monoclinic ordered W0.75Mo0.25Ge0.5Si1.5 [Pm, No. 6] was studied in DFT-PBEsol, where its average volume per atom equals 13.8 Å³ per atom.
tetragonal NiRhTa4 [I422, No. 97] was studied in optB86b-vdW, where its density of states within about 0.2 eV of the Fermi energy equals 0.859 states/eV per atom.
monoclinic C3Cr2Y2 [C2/m, No. 12] (+1% biaxial strain in the (001) plane) was studied in MS-B86bl, where its density of states within about 0.2 eV of the Fermi energy equals 0.654 states/eV per atom, its strain energy equals 2.184 meV per atom and its avg. in-plane stress (+ = tension) equals 2.514 GPa.
Within r2SCAN+rVV10, tetragonal CdPbSTe [I-4m2, No. 119] (remark: doubtful: it includes the strain energy of another functional's geometry) is found to have a formation energy from the elements of -0.49 eV per atom.
rhombohedral Fe6Ge4Sc [R-3m, No. 166] (spins 120° order) was studied in SOGGA, where its calculated bandgap equals 0.00 eV.
orthorhombic AgCuGa3Ni3 [Pmm2, No. 25] (+0.75% biaxial strain in the (100) plane) was studied in DFT-r2SCAN, where its density of states within about 0.2 eV of the Fermi energy equals 0.470 states/eV per atom, its strain energy equals 0.839 meV per atom and its avg. in-plane stress (+ = tension) equals 1.437 GPa.
Within optB88-vdW, MnPt9Au2 [P4/mmm] (+0.75% biaxial strain in the (100) plane) is found to have a density of states within about 0.4 eV of the Fermi energy of 0.950 states/eV per atom, a near-E_F spin polarization of 6.61 % and a max. atomic spin moment m_s of 3.659 Bohr magnetons.
Within DFT-PBEsol, tetragonal Nb3Ta4 [I4/mmm, No. 139] is found to have an average volume per atom of 17.6 Å³ per atom.
Within MS0, monoclinic Al5Cu4Rh [C2/m, No. 12] (+3% biaxial strain in the (010) plane) is found to have a density of states within about 0.2 eV of the Fermi energy of 0.285 states/eV per atom.
Within DFT-r2SCAN, tetragonal CoPt4Ru2Ti [P4/mmm, No. 123] (remark: not the ground state) is found to have a ρ of 15.76 g/cm3, a ⟨d_NN⟩ of 2.700 Å, a lattice parameter a of 3.819 Å, a c-axis length of 7.871 Å and a mean bond length between the Ti site and its 12 nearest neighbours of 2.734 Å.
orthorhombic NbRh2Zr2 [Immm, No. 71] was studied in DFT-r2SCAN, where its calculated bandgap equals 0.00 eV.
orthorhombic lanthanum orthotantalate [Pbca, No. 61] was studied in MS1, where its calculated bandgap equals 2.95 eV.
rhombohedral BrI6Li [R-3m, No. 166] was studied in DFT-PBEsol, where its lowest zone-centre optic mode frequency (negative when imaginary) equals -30.29 cm⁻¹.
tetragonal Ag2CrPt9 [P4/mmm, No. 123] was studied in MACE-MPA-0 (machine-learned potential), where its single-crystal elastic constant C44 equals 85.65 GPa, its Poisson's ratio (Voigt–Reuss–Hill average) equals 0.350, its v_L (polycrystal) equals 4.042 km s⁻¹, its transverse elastic wave velocity in the polycrystal equals 1.940 km s⁻¹ and its Debye temperature (elastic) equals 260.0 K.
A sheet of InGa2TeSe2 (+1% uniaxial strain in its plane, at right angles to a shortest lattice vector) was studied in DFT-PBEsol (remark: doubtful), where its ionization energy equals 5.16 eV.
Within DFT-HSE06, orthorhombic N2STi2 [Cmc2_1, No. 36] (+2% uniaxial strain along [001], other dimensions held) is found to have a calculated smallest direct gap of 2.231 eV.